First-principles data

Ag3Ca3Zn2 (space group Cmcm) was studied in DFT (r2SCAN), where its electrons per atom (filled shells, Ag 4d) equals 9.9, its band centre from the Fermi level (filled shells, Ag 4d) equals -5.13 eV, its electrons per atom (filled shells, Zn 3d) equals 10 and its band centre from the Fermi level (filled shells, Zn 3d) equals -7.49 eV.

GaGe4Pd3Y2 (space group P-4m2) was studied in DFT (r2SCAN), where its electrons per atom (filled shells, Ga 4p) equals 2.2, its band centre from the Fermi level (filled shells, Ga 4p) equals -4.65 eV, its electrons per atom (filled shells, Ge 4s) equals 1.3, its band centre from the Fermi level (filled shells, Ge 4s) equals -9.15 eV, its electrons per atom (filled shells, Ge 4p) equals 2.9 and its band centre from the Fermi level (filled shells, Ge 4p) equals -3.66 eV.